Formula & Case & Functional & Remark & Post-adsorption work function φ [eV] \\
\hline
Ru(0001) surface with a 1/4 ML p(2×2) oxygen adlayer in hcp hollow sites & intact adsorbed HCl, θ = 0.99 nm⁻² & r2SCAN on r2SCAN+rVV10 geometries & at best metastable, as a reacted form is lower & 4.90 \\